r2SCAN meta-GGA predicts that CoCu2 (P-62m) (in the unit cell of CoAl2) has an average nearest-neighbor distance ⟨d_NN⟩ of 2.445 Å and a mean first-shell distance ⟨R⟩ for the Cu site of 2.656 Å.
HSE06 hybrid DFT predicts that alpha-PbO2-type germanium dioxide (Pbcn) (+5.4% [001]/[010] shear strain) has an average nearest-neighbor distance ⟨d_NN⟩ of 1.851 Å, a shortest Ge–neighbor distance in the first coordination shell of 1.837 Å and a longest Ge–neighbour distance in the first coordination sphere of 1.980 Å.
HSE06 hybrid DFT gives Ge2Pb3S3Se2 (R3m) (in the unit cell of Pb3Sn2S3Se2) an average nearest-neighbor distance ⟨d_NN⟩ of 2.815 Å and a mean distance d_avg of the 6 nearest atoms from the Ge site of 2.906 Å.
r2SCAN+D3(BJ) predicts that Hf2TiS5Se (Cm) (+4.5% uniaxial strain along [100], other dimensions held) has an average nearest-neighbor distance ⟨d_NN⟩ of 2.501 Å, a shortest Se–neighbor distance in the first coordination shell of 2.585 Å and a longest Se–neighbour distance in the first coordination sphere of 2.659 Å.
r2SCAN meta-GGA gives F8Na6Sr (R-3) (in the unit cell of SrAg6F8) an average nearest-neighbor distance ⟨d_NN⟩ of 2.251 Å and a mean distance d_avg of the 7 nearest atoms from the Na site of 2.597 Å.
r2SCAN meta-GGA gives fcc palladium (under biaxial strain of +1.5% in the (111) plane, other dimensions fixed) an average nearest-neighbor distance ⟨d_NN⟩ of 2.778 Å, a shortest Pd–neighbor distance in the first coordination shell of 2.778 Å and a longest Pd–neighbour distance in the first coordination sphere of 2.805 Å.
r2SCAN meta-GGA predicts that Ca2Co3Cu (R-3m) (in the unit cell of Ca2Co3Au) has an average nearest-neighbor distance ⟨d_NN⟩ of 2.716 Å and a mean distance d_avg of the 12 nearest atoms from the Cu site of 2.865 Å.
r2SCAN+rVV10 gives Ga4SeTe5 (R-3m) (in the unit cell of Sb4SeTe5) an average nearest-neighbor distance ⟨d_NN⟩ of 2.826 Å and a mean distance d_avg of the 6 nearest atoms from the Ga site of 2.908 Å.